DFT results

compound; symmetry; case; method; result
HfPtSe₆Sn; #8; neutral H interstitial defect (Hᵢ), 27 atoms per supercell; HSE06+D3(BJ); "computed width of the largest electronic gap close to EF 1.297 eV; computed energy gap between occupied and unoccupied states 0.000 eV"
Cd7ZnS5Se3; P3m1; neutral Cd vacancy (site 3 of 7), 48-atom cell, from the pure elements; r2SCAN+rVV10; E_form 4.4 eV